Simulation summary

When ordered Sn$_{0.2}$Si$_{0.8}$C in Imm2, #44 is calculated with HSE06, the calculated minimum vertical band gap is 1.815 eV and the harmonic mean of the directional hole effective masses is 0.552 m0.
We ran optPBE-vdW on InSbSSe$_{2}$ in P3m1, #156 and found that its lowest ω$_{opt}$(Γ) (< 0 if imaginary) is 32.66 cm^-1.
When Ir4Ni in R-3m (-3% biaxial strain in the (0001) plane, other dimensions held) is calculated with r2SCAN, the electronic DOS in a window of about ±0.2 eV centered on the Fermi energy is 1.030 states/eV per atom, the total energy per atom referenced to zero strain is 73.59 meV per atom and the mean biaxial stress (tension positive) is -31.64 GPa.
When LuAuSi in P63/mmc is calculated with PBEsol, the (ρλ)_c is 11.35 10⁻¹⁶ Ω m², the Poisson's ratio ν$_{H}$ in the Hill approximation is 0.293, the polycrystalline longitudinal sound velocity is 3.992 km/s, the aggregate shear-wave velocity V$_{S}$ is 2.160 km/s and the Debye temperature from elastic wave velocities is 268.5 K.
We ran DD-r2SCANH on LaO$_{2}$ in C2/m, #12 and found that its calculated minimum vertical band gap is 6.395 eV.
We ran r2SCAN on BaIrRhO6 in P312 (+1% uniaxial strain along [0001]) (remark: without LO-TO splitting) and found that its highest Γ-point phonon frequency is 692 cm^-1.
We ran BLYP on Sc8CoIr in P-1 (remark: doubtful: it includes the strain energy of another functional's geometry) and found that its formation energy from the elements is -0.4 eV atom⁻¹.
When CaLaZn2As2 in P-3m1 is calculated with WC (remark: doubtful: the average over energy may be far from the value at the Fermi level itself, and can even change the other way), the electronic DOS in a window of about ±0.2 eV centered on the Fermi energy is 0.530 states/eV per atom.